Within r²SCAN, W at the coincidence interface of Ir(111) with Si-terminated 3C-SiC(111) (substituting on the most compressed Ir site, one solute atom per 0.77 nm², matched at 4:3 surface cells, rotated by 30°, SiC strained by 1.9% and 1.9%) (remark: not checked against measurements; an idealized interface, with no sites tried inside the SiC) is found to have a solute segregation energy, referenced to a substitutional site in bulk Ir (negative values favour segregation) of -0.06 eV.

Ru at the Ir(111)/TaN(0001) coincidence interface with N-terminated WC-type TaN (substituting for Ir 1.0 Å from the interface plane, one solute atom per 1.02 nm², matched at 16:13 surface cells, rotated by 13.9°, TaN strained by 2.7% and 2.7%) was studied in r²SCAN (remark: not checked against measurements; an idealized interface, with no sites tried inside the TaN), where its solute segregation energy, referenced to a substitutional site in bulk Ir (negative values favour segregation) equals -0.01 eV.

Mn at the coincidence interface of Ir(111) with O-terminated α-quartz SiO2(0001) (one solute atom per 0.83 nm², matched at 13:4 surface cells, rotated by 13.9°, SiO2 strained by -0.4% and -0.4%) was studied in GGA-PBEsol (remark: not checked against measurements; an idealized interface, with no sites tried inside the SiO2; the partner has distorted), where its segregation energy at the preferred site with respect to the substitutional position in bulk Ir (negative = exothermic) equals -1.20 eV.

titanium impurity at the CSL Σ9 (114)[1-10] symmetric tilt boundary in fcc iridium (Ir substitutional site, 2.9 Å off the boundary plane, 1 solute/1.25 nm²) was studied in r²SCAN (remark: this method missed its lab check), where its solute segregation energy, referenced to a substitutional site in bulk Ir (negative values favour segregation) equals 0.00 eV.